Calculated properties

When BiIn₄Ag₂SbTe₄ (space group C222) is calculated with HSE06, the formation enthalpy is -0.31 eV per atom. When PdMnP (space group P4/nmm) is calculated with PBEsol, the density is 8.053 g/cc, the mean nearest-neighbour distance is 2.241 Å, the length of lattice vector a is 3.629 Å, the c-axis length is 6.023 Å and the average Pd-site bond length (8 nearest neighbors) is 2.511 Å. We ran PBEsol on UFe2Ge2 (space group I4/mmm) (+1% uniaxial strain along [001]) and found that its mean lateral strain ε_lat is -0.284 %. We ran r2SCAN on Cr₅V₃ (space group P4/mmm) ((110) biaxial strain, ε∥ = +2%, ε⊥ = 0) (remark: doubtful) and found that its elastic strain energy is 15.69 meV atom⁻¹. When Au₃Nb (space group Pmmn) is calculated with PBEsol, the elastic-constant Debye temperature TD is 260.4 K. We ran rMS-RPBEl on Cs2PbCrCl6 (space group Fm-3m) (no spin) and found that its theoretical E_gap is 0.00 eV. When ZnK₂Cl₂Br₂ (space group I4/mmm) is calculated with TASK, the theoretical E_gap is 4.34 eV. We ran LDA on Ni₃VTi₂ (space group R-3m) (uniaxially strained by +2% along [1-100], zero transverse strain) and found that its average DOS within approximately ±0.2 eV of the Fermi level is 1.404 states/eV per atom. We ran PET-MAD-S 1.6+D3(BJ) (machine-learned potential) on C14H4S12 (space group P21) (-0.8% uniaxial strain along [100]) and found that its elastic strain energy is 0.050 meV atom⁻¹ and its axial stress under uniaxial loading (tensile positive) is -0.154 GPa. When post-perovskite MgGeO3 (space group Cmcm) (+1% biaxial strain in the (001) plane) is calculated with optB88-vdW (remark: doubtful), the hole eff. mass (directional harmonic avg.) is 1.701 m_e. When NbCr6Ge6 (space group P6/mmm) is calculated with PET-OMat-S (machine-learned potential), the bulk elastic modulus is 166 GPa. When W₃ReS₄Te₄ (space group Pm) is calculated with r2SCAN+D3(BJ), the formation enthalpy is -0.38 eV per atom. When Al₂GaP₃ (space group P3m1) (uniaxial [0001] strain of -0.8%) is calculated with r2SCAN (remark: without LO-TO splitting), the top zone-centre optical mode is 457 cm⁻¹. We ran HISS on RuMo₇ (space group Im-3m) and found that its theoretical E_gap is 0.00 eV. We ran PBEsol on Cd₆Pb₂Se₄Te₃S (space group Fmm2) (remark: doubtful) and found that its hole eff. mass (directional harmonic avg.) is 1.045 m_e. When HfCuSn (space group P63/mmc) is calculated with LDA, the average DOS within approximately ±0.2 eV of the Fermi level is 0.340 states/eV per atom. We ran PBEsol on Mn₆BGe₂ (space group P-62m) (uniaxial [11-20] strain of +1.5%) and found that its total magnetic moment per atom is 0.78 μ_B/atom. We ran r2SCAN+D3(BJ) on TiS₂ (space group Pa-3) and found that its polycrystalline transverse sound velocity is 3.620 km s⁻¹ and its elastic-constant Debye temperature TD is 463.1 K. In the lab, TiS2 (P-3m1) shows a Debye temperature of 234 K (calorimetric, from T^3 term below 7 K, low-temperature heat capacity). When C₁₈H₁₆N₂O₄ (space group P-1) (pressure: 4.5 GPa) is calculated with r2SCAN+D3(BJ)-ATM, the theoretical E_gap is 2.44 eV. We ran TM on alpha-PbO2-type MgH₂ and found that its theoretical Eg (direct) is 4.005 eV. When A15 IrV₃ ((110) biaxial strain, ε∥ = +2.4%, ε⊥ = 0) is calculated with MACE-MPA-0 (machine-learned potential), the elastic strain energy is 21.97 meV atom⁻¹ and the mean in-plane stress σ∥ (positive = tensile) is 10.18 GPa. When Zr₂AuAg₃K₄S₈ (space group C2) (uniaxial [001] strain of +0.8%) is calculated with HSE06 (remark: doubtful), the hole eff. mass (directional harmonic avg.) is 0.759 m_e. We ran r2SCAN+rVV10 on Ti (space group P6/mmm) (+3.6% shear strain between [11-20] and [1-100]) and found that its average DOS within approximately ±0.2 eV of the Fermi level is 0.843 states/eV per atom and its average Fermi velocity is 2.191 10⁵ m/s. When InFeLa₃S₇ (space group P6₃) is calculated with r2SCAN (remark: not the ground state), the total magnetic moment per atom is 0.33 μ_B/atom.